First-principles data

Formula; Symmetry; Case; Functional; Result
L12 trinickel silicide; -; Cu dopant on a Ni site (CuNi), on 1 of 24 sublattice sites; DFT (r2SCAN); ΔE_sub 0.40 eV
UNiAs2; P4/nmm, No. 129; neutral interstitial As (As_i), 32-site supercell; DFT (PBEsol); largest displacement of a host atom 0.890 angstrom
MgHfZn; -; (100) thin film, thickness of about 8 Å, with substitution of the outermost Mg by In; HSE12s; theoretical energy gap 0.00 eV
Ba2ZnSn(010) surface; P21/m, No. 11; 12.0 Å thick film; hybrid DFT (HSE06); theoretical minimum direct band gap 0.273 eV